Q: What does MS2 give for 1T-TaS2 [P-3m1]?
A: The density of states within about 0.2 eV of the Fermi energy is 0.457 states/eV per atom and the ⟨vF⟩ is 5.686 10⁵ m/s.

Task: estimate the MS2 result for Sn3Ge2Si [Cm, no. 8] (-3.6% uniaxial strain along [100]).
Answer: density of states within about 0.2 eV of the Fermi energy 0.050 states/eV per atom